r2SCAN gives a (001) surface slab of Ni₄Au₂Sn₇ (about 8 Å thick, orientation given in the ordered crystal's axes, with indium in place of the outermost tin) a mean density of states in a window of roughly ±0.2 eV centred on EF of 0.578 states/eV per atom.
PBEsol gives a tungsten-on-tin substitution (W_Sn) in RuSn₂ (#140) (1 of 16 replaced) a substitution energy E_sub of 1.93 eV.
mBEEF predicts that the (110) facet of Ba₅AuAg₄ (#123) (film thickness 11.3 Å) has a mean density of states in a window of roughly ±0.2 eV centred on EF of 1.008 states/eV per atom.
SevenNet-l3i5 (machine-learned potential) gives the (001) facet of NbNi₃ (#59) (film thickness 4.5 Å) a surface energy of 1.44 J/m2.
r2SCAN gives the (11-20) surface of RuRhCoAl (P3m1) (4.1 Å film) a net magnetic moment μ of 0.94 μB/atom.
HSE06 predicts that CdHgOSe (#29) (remark: doubtful: it includes the strain energy of another functional's geometry) has a heat of formation of -0.57 eV/atom.
rVV10 predicts that neutral interstitial hydrogen (Hᵢ) in CrAl (#129) (supercell of 32 atoms) has a mean density of states in a window of roughly ±0.4 eV centred on EF of 0.542 states/eV per atom.
LDA predicts that the (100) facet of ScCoC₂ (#129) (film thickness 11.6 Å) has a workfunction of 3.85 eV.
r2SCAN gives a selenium-on-fluorine substitution (Se_F) in BaZnCO₃F₂ (#176) (1 of 12 replaced) a unit-cell edge length a of 4.899 Å, a c lattice constant of 10.08 Å, an average distance from the impurity site to its closest neighbour of 2.370 Å and a volumetric strain based on volume per atom of 4.691 %.
PBEsol gives a tantalum-on-tungsten substitution (Ta_W) (site 1 of 2) in Mg₃WO₆ (#148) (1 of 4 replaced) a substitution energy E_sub of 0.14 eV.
PBEsol gives a neutral vacancy on the silicon sublattice (V_Si) in YNi₂SiP (#107) (supercell of 25 atoms) a mean density of states in a window of roughly ±0.4 eV centred on EF of 0.565 states/eV per atom.
mBEEF predicts that the (100) facet of PtAl₃ (#62) (film thickness 6.8 Å) (remark: doubtful) has a workfunction of 4.21 eV.
LAK predicts that ordered Hf₀.₂₅Ti₀.₂₅Zr₁.₅Pd (#107) (remark: doubtful: it includes the strain energy of another functional's geometry) has a heat of formation of -0.39 eV/atom.
r2SCAN predicts that a zinc-on-indium substitution (Zn_In) in GdInO₃ (gadolinium indate) (#185) (1 of 6 replaced) has a substitution energy E_sub of 2.34 eV.
PBEsol gives Pd₂AlS₃ (#8) a mean density of states in a window of roughly ±0.4 eV centred on EF of 0.331 states/eV per atom.
HSE06 predicts that a neutral gallium-on-iridium antisite (Ga_Ir) in Zr₃Ir₂NiZn₂Ga (#8) (supercell of 27 atoms) has a mean density of states in a window of roughly ±0.4 eV centred on EF of 0.457 states/eV per atom.
r2SCAN predicts that the (11-20) facet of Pd₂AsTe (#187) (film thickness 9.9 Å) has a surface energy of 0.57 J/m2.
PET-OMat-S (machine-learned potential) predicts that the (10-10) facet of Y₂ZrIr₃ (#194) (film thickness 4.9 Å) has a surface energy of 1.58 J/m2.
WC gives ordered W₀.₅Mo₀.₅ (#38) a mean density of states in a window of roughly ±0.4 eV centred on EF of 0.598 states/eV per atom.
PBEsol gives ordered MgSn₀.₇₅Ge₀.₂₅N₂ (#1) an average volume per atom of 13.4 Å3/atom.
PET-MAD-S 1.6 (machine-learned potential) gives MgScPt (#62) a heat of formation of -0.97 eV/atom.
HISS gives SrMg2CrN4 (Pmn21) a computed smallest valence-to-conduction band gap at the same k-point of 3.489 eV and a reciprocal of the direction-averaged inverse hole effective mass of 1.657 m_e.
r2SCAN gives the (11-20) surface of Y4InSnC2 (P-6m2) (8.9 Å film) an average nearest-neighbor distance ⟨dNN⟩ of 2.518 Å, a geometric slab thickness excluding atomic radii of 7.128 Å and a shortest interatomic distance d_min of 2.297 Å.
HSE03 gives the (100) facet of CaFeO₂Cl (#12) (film thickness 14.1 Å) (remark: not the ground state; doubtful: this k-mesh is coarse for a metal) an E_vac − E_VBM of 6.76 eV.